DFT results

Compound	Symmetry	Case	Theory	Remark	Highest optical phonon frequency at Γ [cm^-1]
As7 Ga4 In3	R3m, #160	-	PET-OMat-S+D3(BJ) (machine-learned potential)	without LO-TO splitting	260
AsSeCl	P3m1	-	DFT (LDA)	without LO-TO splitting	281
Ge1 Si1 Sn1	Imm2, #44	-	DFT (LDA)	without LO-TO splitting	432
Se4 Ti1 Zr1	P2/m, #10	uniaxially strained by -2% along [010]	HSE06+D3(BJ)	without LO-TO splitting	317
Nb4 Rh1	I4/m, #87	-	SevenNet-l3i5 (machine-learned potential)	without LO-TO splitting	188
O1 V1	P4/nmm, #129	strained +2.25% in shear between [100] and [001]	DFT-PBEsol	without LO-TO splitting	490
Ti5Cu	Cmmm	on the lattice of V5Cu	PET-MAD-S 1.6 (machine-learned potential)	without LO-TO splitting	335
Ge5 P8 Si1	Cc, #9	-	DFT-PBEsol	without LO-TO splitting	502